According to r2SCAN+U, monoclinic Mn₂O(BO₃) (space group P2₁/c, monoclinic) has a ΔHf of -2.31 eV per atom.
According to r2SCAN+rVV10, without spin-orbit coupling, over all directions, BaCdF4 (space group I41/amd) has an average electron effective mass of 0.53 m₀.
According to r2SCAN+U, monoclinic CuGaO₃ (space group C2/m, monoclinic) has a volume per atom of 10.8 Å³ per atom.
According to r2SCAN, trirutile Bi₂MgO₆ has a lattice thermal conductivity κa at 300 K from r2SCAN BTE calculations of 13.29 W/(m K), a BTE-calculated b-direction phonon thermal conductivity κph at 300 K in r2SCAN of 13.29 W/(m K), a c-axis lattice thermal conductivity at 300 K from the Boltzmann transport equation with r2SCAN of 13.86 W/(m K), a Λ50 at 300 K (phonon BTE, r2SCAN) of 74.6 nm, an isotope-pure κph at T = 300 K, averaged over directions (BTE, r2SCAN) of 13.52 W/(m K) and a fractional four-phonon contribution to the inverse lifetime of heat-carrying phonons at 300 K from Boltzmann transport theory at the r2SCAN level of 4.6 %.
According to r2SCAN, CaPt2B (space group P6222) has a ΔHf of -0.88 eV per atom.
According to r2SCAN+rVV10, CuCd2GaTe4 (space group I-4) (temperature: 300) has a c-axis lattice thermal conductivity at 300 K from the Boltzmann transport equation with r2SCAN of 4.33 W/(m K).
At the derived from AMSET without the carriers' screening of phonons (r2SCAN's bands fitted to HSE06's, with spin-orbit coupling), and from the phonons' Boltzmann equation (r2SCAN) level, trigonal In₂Ga₃As₃S₃ (space group P31m, trigonal) (temperature: 300) shows an n-type zT_max at 900 K with κ_lat extrapolated from 300 K of 0.1998.
At the r2SCAN level, MgAl2GeN4 (space group Pmn21) (temperature: 300) shows a c-axis lattice thermal conductivity at 300 K from the Boltzmann transport equation with r2SCAN of 91.90 W/(m K).